Crystal	System	Theory	Remark	NQCC C_Q for Ga-71 [MHz]
InGaZnO<sub>4</sub> (amorphous)	Ga atom (bonded to 4 O; 2.93 Å from the defect) at an O vacancy holding two H (charge 0; as two H on metals; the missing O was bonded to 2 In and 1 Ga; nearest metals In at 2.0 Å, Ga at 2.0 Å, In at 2.9 Å, Ga at 3.6 Å and Ga at 3.9 Å)	HSE06 on r2SCAN geometries	such values missed their lab check; a learned potential made the glass; includes a lasting rearrangement of the glass	-10.5